{"formula": "reaction CH3C(CH)C(CH2)CH3* + O* → CH3C(C)C(CH2)CH3* + OH* on the Ru(10-15) surface", "xc": "optB88-vdW//rev-vdW-DF2", "remark": "the same calculation in rev-vdW-DF2 missed its lab check", "activation energy E_a (reference: reactants adsorbed separately) [eV]": 1.04}